Calculated properties

crystal  system  functional  remark  s-orbital spin population in the atom's PAW sphere [electrons]  on-site p spin magnetisation within the PAW radius [electrons]  d-projected spin population within the atomic PAW sphere [electrons]
low-density amorphous InGaZnO$_4$ (4.75 g/cm³)  In atom (neighbours O at 2.10, 2.12, 2.16, 2.18 and 2.26 Å; nearest metal Zn at 2.88 Å; 2.52 Å from the defect) at an O vacancy (charge +1; the missing O was bonded to 3 In; nearest metals In at 2.1 Å, In at 2.3 Å, In at 2.5 Å, Ga at 3.2 Å and Zn at 3.6 Å)  HSE06 on r2SCAN geometries  a learned potential made the glass; it may ionize in a larger cell; this form is never the stable one in HSE06  0.029  0.006  0.003